Calculated properties

We ran HSE06 on r²SCAN+rVV10 geometries on a freestanding ZrO2 membrane with (001) faces and 6 cation layers, derived from the centrosymmetric Pbcn polymorph (indexed on a 5.0 × 5.6 × 5.2 Å cell, with 2 H2O taken up on each face per 28 Å² cell) (remark: not checked against measurements; the Pbcn crystal isn't quite a minimum; it may have no barrier to the lower form; sensitive to the arrangement of H; only metastable; the k-mesh can miss a band edge) and found that its Eea relative to the bulk conduction-band edge (mean of both sides) is 1.51 eV.
We ran r²SCAN+rVV10 on a free-standing (110) film of 8 cation layers cut from monoclinic (P21/c) Hf0.5Zr0.5O2 (Hf and Zr in alternate planes, at +1.5% biaxial strain, bare) (remark: not checked against measurements; the k-mesh can miss a band edge) and found that its EA (bulk band edge, higher-vacuum-level surface) is 1.82 eV and its electron affinity from the bulk CBM at the surface with the lower vacuum level is 1.79 eV.
When an unsupported (100) nanosheet comprising 6 cationic layers of m-HfO2 (P21/c) (with 1 H2O taken up on each face per 27 Å² cell) is calculated with one-shot HSE06 on r²SCAN+rVV10 orbitals and geometries (remark: not checked against measurements; sensitive to the arrangement of H; the k-mesh can miss a band edge), the Eea relative to the bulk conduction-band edge (mean of both sides) is 1.91 eV.
When a freestanding (110)-oriented rutile TiO2 (P42/mnm) film 4 cation layers thick (2×1 cell, with 1 NH3 taken up on each face per 38 Å² cell) is calculated with r²SCAN+rVV10 (remark: not checked against measurements; sensitive to the arrangement of H; the k-mesh can miss a band edge), the Eea relative to the bulk conduction-band edge (mean of both sides) is 3.40 eV.